Calculated properties

We ran WC on Mg$_{2}$Sn$_{2}$S$_{3}$Se [R$\bar{3}$m] and found that its electronic DOS in a window of about ±0.2 eV centered on the Fermi energy is 0.050 states/eV per atom. When intermetallic Y$_{2}$Li$_{2}$In [P4/mbm] is calculated with DFT-HSE06 (remark: doubtful), the electronic DOS in a window of about ±0.2 eV centered on the Fermi energy is 0.749 states/eV per atom. When fluorite-type AuIn$_{2}$ (+3.6% shear strain between [001] and [110]) is calculated with OFR2 (remark: doubtful: the k-mesh, or the interpolation on it, may be too coarse), the electronic DOS in a window of about ±0.2 eV centered on the Fermi energy is 0.346 states/eV per atom and the average electron speed at the Fermi level is 11.27 10⁵ m/s. When intermetallic ZrNiBi [Cmcm] is calculated with vdW-DF-cx, the electronic DOS in a window of about ±0.2 eV centered on the Fermi energy is 0.598 states/eV per atom. When TaRuNi4 [F-43m] is calculated with PBEsol+SOC, the electronic DOS in a window of about ±0.2 eV centered on the Fermi energy is 1.122 states/eV per atom, the largest atomic spin magnetic moment is 0.313 Bohr magnetons and the magnitude of the largest atomic orbital magnetic moment is 0.012 Bohr magnetons. When C11b Ti$_{2}$Pd (+0.5% uniaxial strain along [001]) is calculated with v2-sregTM, the electronic DOS in a window of about ±0.2 eV centered on the Fermi energy is 0.642 states/eV per atom and the average electron speed at the Fermi level is 4.140 10⁵ m/s. We ran DFT-PBEsol on intermetallic Fe$_{3}$Ir$_{2}$Ni$_{5}$ [P3m1] (-1.5% uniaxial strain along [0001]) and found that its electronic DOS in a window of about ±0.2 eV centered on the Fermi energy is 1.316 states/eV per atom, its spin polarisation in the vicinity of the Fermi level is -13.73 %, its largest atomic spin magnetic moment is 2.512 Bohr magnetons, its ΔE vs. the undeformed cell is 2.372 meV atom⁻¹ and its uniaxial stress (+ tensile, − compressive) is -4.644 GPa. When Ge$_{3}$S$_{5}$Te [P3m1] (on the lattice of Hf3S5Te) is calculated with r²SCAN+rVV10, the electronic DOS in a window of about ±0.2 eV centered on the Fermi energy is 0.237 states/eV per atom. We ran DFT-HSE06 on Zr$_{3}$AlN (zirconium aluminum nitride) [Cmcm] (+0.8% biaxial strain in the (010) plane) and found that its electronic DOS in a window of about ±0.2 eV centered on the Fermi energy is 0.387 states/eV per atom, its ΔE vs. the undeformed cell is 2.126 meV atom⁻¹ and its average in-plane stress (tensile positive) is 2.432 GPa. We ran DFT-r2SCAN on IrPt$_{2}$PdSi$_{4}$ (iridium platinum palladium silicide) [Pm] and found that its electronic DOS in a window of about ±0.2 eV centered on the Fermi energy is 0.218 states/eV per atom. When intermetallic PtZn$_{2}$Al [P6$_{3}$/mmc] is calculated with WC, the electronic DOS in a window of about ±0.2 eV centered on the Fermi energy is 0.218 states/eV per atom. We ran v2-sregTM on AlBN$_{2}$ [P2$_{1}$/m] and found that its electronic DOS in a window of about ±0.2 eV centered on the Fermi energy is 0.172 states/eV per atom.